Computed values

NaAuSn (Pnma, orthorhombic), DFT-r2SCAN optimised structure, b$_0$ < a$_0$ < c$_0$ by LAK -> resistivity–mean free path product for transport along a, constant-λ approximation 38.8 ×10⁻¹⁶ Ω m², (ρ₀λ)_b, constant mean free path 20.2 ×10⁻¹⁶ Ω m², ρλ along the c axis at constant λ 23.4 ×10⁻¹⁶ Ω m², resistivity times electron mean free path (same λ for all states, from the directional mean of the conductivity) 25.4 ×10⁻¹⁶ Ω m²
pyrite-type RhSe$_2$ (Pa$\bar{3}$, cubic), r2SCAN-relaxed structure by r2SCAN meta-GGA -> product of bulk resistivity and electron mean free path, ρ₀λ, for constant mean free path 12.1 ×10⁻¹⁶ Ω m²
L12 TaIr$_3$ (Pm$\bar{3}$m, cubic), r2SCAN-relaxed structure by LAK -> product of bulk resistivity and electron mean free path, ρ₀λ, for constant mean free path 14.6 ×10⁻¹⁶ Ω m²
Sr$_2$Pb$_3$ (P4/mbm, tetragonal), r2SCAN-relaxed structure by r2SCAN + spin-orbit coupling -> resistivity–mean free path product for transport along a, constant-λ approximation 27.7 ×10⁻¹⁶ Ω m², ρλ along the c axis at constant λ 29.1 ×10⁻¹⁶ Ω m², resistivity times electron mean free path (same λ for all states, from the directional mean of the conductivity) 28.2 ×10⁻¹⁶ Ω m²
hexagonal YPdAl (P-62m), r2SCAN structure by DFT (PBEsol) -> resistivity–mean free path product for transport along a, constant-λ approximation 19.6 ×10⁻¹⁶ Ω m², ρλ along the c axis at constant λ 8.11 ×10⁻¹⁶ Ω m², resistivity times electron mean free path (same λ for all states, from the directional mean of the conductivity) 13.3 ×10⁻¹⁶ Ω m²
MoNiP$_2$ (P6$_3$/mmc, hexagonal), r2SCAN-relaxed structure by DFT (PBEsol) -> resistivity–mean free path product for transport along a, constant-λ approximation 19.6 ×10⁻¹⁶ Ω m², ρλ along the c axis at constant λ 19.0 ×10⁻¹⁶ Ω m², resistivity times electron mean free path (same λ for all states, from the directional mean of the conductivity) 19.4 ×10⁻¹⁶ Ω m²
HfI$_3$ (P6$_3$/mcm, hexagonal), r2SCAN-relaxed structure by r2SCAN + spin-orbit coupling (remark: without dispersion, so weakly bound layers or chains may lie too far apart) -> resistivity–mean free path product for transport along a, constant-λ approximation 227 ×10⁻¹⁶ Ω m², ρλ along the c axis at constant λ 30.2 ×10⁻¹⁶ Ω m², resistivity times electron mean free path (same λ for all states, from the directional mean of the conductivity) 71.5 ×10⁻¹⁶ Ω m²
LaPd (Cmcm, orthorhombic), structure optimized with r2SCAN, axes chosen so that b > c > a by DFT (PBEsol) -> resistivity–mean free path product for transport along a, constant-λ approximation 13.3 ×10⁻¹⁶ Ω m², (ρ₀λ)_b, constant mean free path 16.9 ×10⁻¹⁶ Ω m², ρλ along the c axis at constant λ 9.40 ×10⁻¹⁶ Ω m², resistivity times electron mean free path (same λ for all states, from the directional mean of the conductivity) 12.5 ×10⁻¹⁶ Ω m²